Calculated properties

formula; case; method; remark; quadrupole coupling C_Q of ¹⁷O [MHz]
InGaZnO4 (amorphous); O atom (bonded to 1 In and 2 Ga at 1.82 to 2.23 Å), sample 7, generated by quenching, no defect introduced; r²SCAN with semicore states; "such values missed their lab check; a learned potential made the glass"; -3.00